DFT results

Crystal  System  Theory  Remark  Quadrupole coupling C_Q of ⁶⁷Zn [MHz]
amorphous InGaZnO₄  Zn atom (bonded to 4 O; 3.88 Å from the defect) at interstitial H (charge +1; as a hydroxyl; nearest metals Ga at 2.4 Å, Ga at 2.5 Å, Zn at 2.7 Å, Ga at 3.0 Å and Ga at 3.1 Å)  HSE06 on r2SCAN geometries  such values missed their lab check; a learned potential made the glass; the sign means little, as η is near 1  21.1